Simulation summary

At the RPBE level, an isolated Ti adatom on Al(111) under 1.5% biaxial compressive strain (remark: not checked against measurements) shows a surface migration energy by the hopping mechanism, easiest direction of 0.124 eV.
At the ωB97M(2) with measured sublimation enthalpies level, the reaction Ni(EtCp)2(g) + 37/2 O2(g) → Ni(s) + 14 CO2(g) + 9 H2O(g) (remark: the same calculation in ωB97M-V missed its lab check) shows a reaction enthalpy ΔH at T = 298 K of -79.59 eV.
At the DFT-LDA level, CuLaP₂Se₆ (monolayer, CuInP₂S₆-type) (relaxed from a polar starting point, upward polarization) (remark: not checked against measurements; another form is lower than the polar one) shows a lattice parameter of 6.471 Å, a thickness d (outermost atomic plane to outermost atomic plane) of 3.46 Å, an out-of-plane 2D polarization (positive upward) of -1.02 pC/m and an electrostatic potential difference (top vacuum minus bottom vacuum) of -0.115 V.
According to r2SCAN+rVV10, a shorted capacitor of polar (Pca21) HfO2 (001) between C-ended TiC(111) electrodes (8 cation planes thick, rock-salt TiC strained to fit the film, single domain, polarization counted from cubic fluorite) (remark: the same calculation in HSE06 missed its lab check; an electrode reconstructed; an interface reacted) has an electron barrier height for polarization directed away from the interface of 1.80 eV, a Schottky barrier for electrons ΦBn (P toward the contact) of 2.99 eV, a hole Schottky barrier height with polarization pointing away from the interface of 3.27 eV and a p-type SBH (polarization into the interface) of 2.08 eV.
At the PW6B95-D3(BJ)//ωB97X-D3(BJ) level, the gas-phase insertion reaction of SiCl₂ with CrO₂Cl₂ giving CrO₂(SiCl₃)Cl (remark: the same calculation in ωB97M-V missed its lab check on transition metals' reaction enthalpies; a species has a lower, rearranged form) shows a ΔHr(T = 298 K) of -183.4 kJ mol⁻¹.
According to HSE06 hybrid DFT, a complex of a substitutional N impurity at the O site and a substitutional N impurity at the O site in cubic yttrium(III) oxide (charge +2, spin 1, about C2 symmetry, nucleus: O with 4 Y at 2.28 to 2.32 Å, 2.92 Å from the atom with the most spin, mean of 2 alike) has a smallest-magnitude principal value of the ¹⁷O hyperfine tensor of -0.76 MHz, an intermediate-magnitude principal value of the ¹⁷O hyperfine tensor of -0.79 MHz, a ¹⁷O principal hyperfine coupling constant (largest in magnitude) of -4.94 MHz and a core-polarization contribution to the ¹⁷O isotropic hyperfine coupling constant of 0.96 MHz.
According to optB88-vdW//rev-vdW-DF2, Mo(NH₂)Cl₅_ads → MoCl₅_ads + NH₂_ads on Mo₂N(001) (β phase, Mo/N surface termination) (remark: the same calculation in rev-vdW-DF2 missed its lab check; the path may rise further; only an estimate, as no saddle converged; further bonds break past the saddle) has a forward activation barrier from the adsorbed reactant of 0.43 eV.
At the r2SCAN-D4//rev-vdW-DF2 level, gaseous Al2(C6H14NO)2(Me)4 in the saturated vapor over solid Al2(C6H14NO)2(Me)4 (C6H14NO has SMILES CC(C)N([O-])C(C)C) (P1̄ molecular crystal with 1 formula unit in the primitive unit cell) (remark: the same calculation in rev-vdW-DF2 missed its lab check on differences between like compounds; melting and decomposition are ignored; this method overstates metal-organics' vapor pressures, on average over tenfold; a very soft mode may overstate the entropy and pressure) shows a mole fraction at the temperature giving a vapor pressure of 1 Torr of 1.
At the DFT-LDA level, cation-codoped polar orthorhombic HfO₂ containing Ca (6.25% of cation sites) and W (6.25% of cation sites) (stress-free, Hf₂₈Ca₂W₂O₆₄ SQS supercell, one configuration) (remark: not checked against measurements) shows a Hill-averaged bulk modulus of 223 GPa and a Hill average of the shear modulus, μH of 111 GPa.
According to HSE06 hybrid DFT, a substitutional F impurity at the As site in Al₄Sb₃As [P4̄3m, No. 215] (chemically ordered alloy) (remark: a charge may not be stable) has a lowest stable charge state q of -2 e.
At the HSE06 hybrid DFT level, S migration by the interstitial mechanism in rutile GeO2 [P42/mnm] (path: the lowest for long-range travel along one line, charge +2) (remark: a rival form or path lies close; not checked against measurements) shows a minimum eigenvalue of ΔPij = Pij(saddle) − ⟨Pij(ground state)⟩, averaged over orientations, P being the elastic dipole tensor (positive for expansion) of -20.7 eV, a ΔP2 (ΔP1 ≤ ΔP2 ≤ ΔP3), principal values of the saddle-point elastic dipole minus the orientation-averaged ground-state dipole, positive = expansive of -5.8 eV and a max. principal value of the migration dipole tensor, transition state minus orientational average of the ground state (> 0 for expansion) of 20.3 eV.
According to rev-vdW-DF2, CH₃CH(CH₃)OH* → CH₃CH(CH₃)O* + H* on Mo(110) already carrying 10.7 × 10¹⁴ O adatoms/cm² (lateral cell area: 1.12 nm²) (remark: this method missed its lab check on clean surfaces' barriers; the layer has a lower arrangement that the search missed; any barrier to entering the layer is left out) has a transition-state energy referenced to the vapour-phase reactant of -0.63 eV.
According to HSE06 hybrid DFT, interstitial H near the HfO₂/In-terminated InP(001) interface (6.2 Å into the InP from interface 2, the lower cation-terminated (001) face of InP against HfO2, bonded to 1 P at charge +1, bonded to 1 In at charge -1) (remark: one site in one model; its depth differs with its charge; this method missed its lab check) has a (+1/-1) charge transition level above the VBM of InP of 1.31 eV, an EC − Et (+1/-1, InP) of 0.01 eV, a +1/-1 CTL referenced to the VBM of amorphous HfO₂ of 2.83 eV and an Ec − E(+1/-1), amorphous HfO₂ of 2.73 eV.
At the r2SCAN meta-GGA level, an N vacancy near the interface of SiO₂ on Si₃N₄ (1.1 Å from interface 1 on the amorphous SiO₂ side) (remark: one site in one model; the defect moves or rebonds away from this site; its rebonding leaves an atom further out short of a bond; the same calculation in HSE06 missed its lab check) shows a +1/0 CTL referenced to the VBM of amorphous Si₃N₄ of 1.28 eV and a 0/-1 CTL referenced to the VBM of amorphous Si₃N₄ of 2.40 eV.
At the r2SCAN meta-GGA level, an extra Zn atom in amorphous La2Si2O7 (charge +2, mean over cells) (remark: not checked against measurements; a learned potential made the glass; a lower path may be missing) shows a ΔE‡ for 10 Å migration from the lowest-energy site of 2.56 eV.
At the DD-PBE0 on HSE06 geometries level, a substitutional Re impurity at the Al site in α-aluminium oxide (q = +1, S = 3/2, approximately C3 symmetry) shows a spin population summed over all Al atoms of 0.05 electrons, a spin population summed over all O atoms of 0.65 electrons and a spin population summed over all Re atoms of 2.29 electrons.
According to binary-encounter-Bethe (BEB) theory on G0W0 levels//ωB97X-D3(BJ), gaseous Zr(NEt2) (name: (diethylamido)zirconium) (remark: not checked against measurements; a ground state's spin is unsure) has a Maxwellian electron-impact ionization rate coefficient at Te = 2 eV of 4.6e-15 m³/s, a Maxwellian electron-impact ionization rate coefficient at Te = 3 eV of 1.8e-14 m³/s, a Maxwellian electron-impact ionization rate coefficient at Te = 5 eV of 6.2e-14 m³/s and a Maxwellian electron-impact ionization rate coefficient at Te = 10 eV of 2.1e-13 m³/s.
According to rev-vdW-DF2, the Si-terminated (021) surface of C49-TiSi₂ containing one W-on-Ti point defect at a depth of 4.5 Å (b the longest axis and a the shortest) (remark: this method missed its lab check on pure metals; the real surface would probably be partly covered by its own adatoms) has an E_sub (W replacing Ti, solid W and Ti as references) of 1.55 eV.
According to optB88-vdW//rev-vdW-DF2, W(CH₂)(CH₃)₅ adsorbed on the W(110) surface (remark: the same calculation in rev-vdW-DF2 missed its lab check; some starts fell apart, so it may be short-lived) has a formation energy relative to W(s), CH₄(g) and H₂(g) of 4.08 eV.
According to rev-vdW-DF2, the reaction Ir(EtCp)(CO)2* → Ir(CO)2* + (EtCp)* on Ir(111) precovered with 5.6 NH per nm² (lateral cell area: 1.61 nm²) (remark: this method missed its lab check on clean surfaces' barriers; the layer rearranges into a higher form than its reference, and a lower one may exist; an adsorbate's ring lies on the surface, and has nearly left its metal; the layer has a lower arrangement that the search missed; the barrier may be too high, as the path starts above the reactants' lowest state; the search may have missed a lower arrangement of the layer; no saddle, and the path may rise further) has a top of the proposed energy profile, referenced to the adsorbed reactant of 0.76 eV.
According to r2SCAN meta-GGA, an O atom (neighbours Zn at 1.93 Å (which has 3 O), Zn at 1.96 Å (4 O), Zn at 1.97 Å (4 O), Zn at 2.13 Å (5 O); 2.8 Å from the defect) at an O vacancy holding two H (charge 0; as two H on metals; the missing O was bonded to 1 In, 1 Ga and 2 Zn; nearest metals Ga at 1.8 Å, Zn at 2.1 Å, In at 2.4 Å, Zn at 2.6 Å and Ga at 3.3 Å) in amorphous InGaZnO_x (In/Ga/Zn molar ratio 1/1/4) (remark: such values missed their lab check; a learned potential made the glass) has a ¹⁷O QCC (C_Q) of 2.87 MHz and an EFG tensor asymmetry of 0.44.
According to HSE06 hybrid DFT, a complex of a substitutional Cd impurity at the Ga site and a substitutional Zn impurity at the Ga site in gallium(III) nitride (μ_tot(q = 0) = 2 μB, μ_tot(q = -1) = 1 μB) (remark: such energies were too low in their lab check) has a vertical optical emission energy, conduction band to defect, charge 0 before capture of 2.45 eV and a vertical hole photoionization energy of the defect in charge state 0 of 0.76 eV.
According to DD-r2SCAN, a substitutional Sc impurity at the Zn site in zinc-blende ZnS (μ_tot(q = +1) = 0 μB, μ_tot(q = 0) = 1 μB) (remark: such values missed their lab check) has a structural relaxation energy of the q = +1 state from the atomic positions of the q = 0 state of 0.37 eV, an electron–phonon coupling strength (Huang–Rhys factor) in charge state +1, from the geometry of charge state 0 of 12, a 1D effective phonon energy ħΩ, charge +1, +1/0 CCD of 30 meV, a structural relaxation energy of the q = 0 state from the atomic positions of the q = +1 state of 0.36 eV, an electron–phonon coupling strength (Huang–Rhys factor) in charge state 0, from the geometry of charge state +1 of 11 and a 1D effective phonon energy ħΩ, charge 0, +1/0 CCD of 29 meV.
According to DD-r2SCAN, a Hf monovacancy in HZO [Pc, No. 7] (μ_tot(q = 0) = 0 μB, μ_tot(q = -1) = 1 μB) (remark: the same atoms are lower as another defect; a lower electronic state was found; the host also self-traps holes; such values missed their lab check) has a vertical hole photoionization energy of the defect in charge state 0 of 5.96 eV.